Simulation summary

formula	space group	system	theory	remark	result
Al<sub>2</sub>CuIr	P6<sub>3</sub>mc, hexagonal	under uniaxial strain of +2.4% in the [1-100] direction	DFT-PBEsol	-	density of states within about 0.2 eV of the Fermi level 0.418 states/eV per atom; energy relative to the unstrained cell 5.221 meV/atom; uniaxial stress, positive in tension 4.690 GPa
Pb<sub>8</sub>CdAu	C222, orthorhombic	-	RPBE	doubtful	density of states within about 0.2 eV of the Fermi level 0.509 states/eV per atom
NbSiC<sub>2</sub>	P3m1, trigonal	under uniaxial strain of +1.5% in the [1-100] direction, other dimensions fixed	DFT-PBE	-	density of states within about 0.2 eV of the Fermi level 0.228 states/eV per atom
dibismuth tetroxide	P4<sub>2</sub>/mnm, tetragonal	under uniaxial strain of +2.4% in the [001] direction	DFT-PBEsol	-	density of states within about 0.2 eV of the Fermi level 0.367 states/eV per atom; energy relative to the unstrained cell 4.217 meV/atom; uniaxial stress, positive in tension 3.880 GPa
Mo6PtAl	Pm-3	+2.25% uniaxial strain along [111], other dimensions held	DFT-PBEsol	-	density of states within about 0.2 eV of the Fermi level 0.553 states/eV per atom; energy relative to the unstrained cell 8.636 meV/atom; uniaxial stress, positive in tension 8.309 GPa
O3-TiNaO<sub>2</sub>	-	at the lattice parameters of CuTiO<sub>2</sub>	DFT-PBEsol	-	density of states within about 0.2 eV of the Fermi level 0.664 states/eV per atom; mean Fermi velocity 2.292 10⁵ m/s
ordered PdGe<sub>0.5</sub>Si<sub>0.5</sub>	P2<sub>1</sub>/m, monoclinic	-	DFT-PBEsol	-	density of states within about 0.2 eV of the Fermi level 0.285 states/eV per atom
NbAl<sub>3</sub>C<sub>4</sub>	Cmmm, orthorhombic	-	DFT-r2SCAN	-	density of states within about 0.2 eV of the Fermi level 0.493 states/eV per atom
BP	Fm-3m	-	DFT-r2SCAN	-	density of states within about 0.2 eV of the Fermi level 0.340 states/eV per atom; mean Fermi velocity 12.08 10⁵ m/s
Ni<sub>3</sub>GeSi	Cmcm, orthorhombic	sheared by +4.5% between the [001] and [100] axes	DFT-PBEsol	-	density of states within about 0.2 eV of the Fermi level 0.403 states/eV per atom; energy relative to the unstrained cell 8.446 meV/atom; shear stress 4.950 GPa
Zr<sub>2</sub>Zn	I4/mmm, tetragonal	-	DFT (LDA)	-	density of states within about 0.2 eV of the Fermi level 1.048 states/eV per atom
WV<sub>2</sub>TiN<sub>4</sub>	Pmm2, orthorhombic	-1.6% (001) biaxial strain	DFT-PBE	-	density of states within about 0.2 eV of the Fermi level 0.164 states/eV per atom; energy relative to the unstrained cell 12.32 meV/atom; mean in-plane stress, positive in tension -13.22 GPa